Computed values

We ran r²SCAN on interstitial oxygen in the asymmetric (2 -3 5)/(-1 0 -1) boundary with 104° misorientation in MnP-structured NiSi (number 3 of 156 candidate sites, most stable first, ranked by a machine-learned force field, solute areal density 0.79 nm⁻²) (remark: not checked against measurements; the solute changed the boundary's structure; may depend on the cell's size) and found that its solute segregation energy with respect to its preferred site in bulk NiSi (negative = favourable) is -1.90 eV.